HSE run on Sr2HfNiO6 (P4/mmm), -2.25% biaxial strain in the (110) plane, other dimensions held finished: calculated energy band gap = 0.00 eV
SCAN run on In3O (P6322, hexagonal) (remark: doubtful: it includes the strain energy of another functional's geometry) finished: formation enthalpy = -0.44 eV/atom